First-principles data

Formula, Symmetry, Case, Functional, Remark, Result, observed
ordered CaBr1.5Cl0.5, Pm, -, PBEsol, -, v_t (polycrystal) 1.834 km/s; Debye temperature from elastic wave velocities 194.3 K, -
silicon(001) surface, -, 5.5 Å layer with hydrogen surface passivation, HSE06@PBE, -, calculated smallest direct gap 2.748 eV, "bulk Si (Fd-3m): smallest direct gap = 3.5 eV (single crystal, approximate)"
TiSn3O8, R-3, -, PBE, doubtful: it includes the strain energy of another functional's geometry, enthalpy of formation -1.8 eV/atom, -
AlPb5S2Se2Te2, Cm, far pair, PBEsol, -, calculated largest energy gap near the Fermi level 0.518 eV; calculated E_gap (HOMO-LUMO) 0.000 eV, -
Ti3GeO8, Pm, -, HSE03, -, calculated largest energy gap near the Fermi level 4.214 eV; calculated E_gap (HOMO-LUMO) 4.214 eV, -
4H-zinc sulfide(11-20) surface, -, 5.8 Å slab, PBE, -, ionization potential 6.2 eV, ZnS (phase not stated): ionisation energy = 7.6 eV
ordered Sc0.25In0.75N, P-43m, -, LDA, -, V/N 15 Å^3/atom, -
Pt2Ga3, P-3m1, "Au substituting for Pt, 1 in 12", PBE, doubtful: it includes the strain energy of another functional's geometry, ΔE_sub 1.1 eV, -
ordered Mg0.75Zn0.25O, Pmmm, "V_O (q = 0) defect (site 2 of 3), simulation box of 32 atoms", PBEsol, -, mean outward displacement of first-shell atoms from the defect site -0.040 Å; maximum host-atom displacement Δr_max 0.280 Å, -
hexagonal Laves phase zirconium dialuminide, -, -, PBEsol, -, DOS within ~0.4 eV of E_F 0.376 states/eV per atom, -
cadmium telluride(110) surface, -, 6.9 Å slab, HSE06@PBE, -, calculated smallest direct gap 2.239 eV, "bulk CdTe (zinc blende, F-43m): band gap = 1.5 eV"
HfPN3, Amm2, "Si_P defect, 1 in every 6 substituted", WC, doubtful: it includes the strain energy of another functional's geometry, ΔE_sub -0.6 eV, -
1T-PtSSe, -, -, PBE+D3(BJ), -, V/N 18 Å^3/atom, -
Al5GaSb6, Cm, "(010) surface, 19.8 Å film", PBE+D3(BJ), -, conduction band minimum below the vacuum level 3.9 eV, -
Pb3CdSe4, R-3m, "Al_Pb defect (site 1 of 2), 1 in every 12 substituted", PET-OMat-S (machine-learned potential), -, ΔE_sub 0.2 eV, -
In2Ga3P2As3, Cm, -, PET-OMat-S (machine-learned potential), -, B_0 59 GPa, -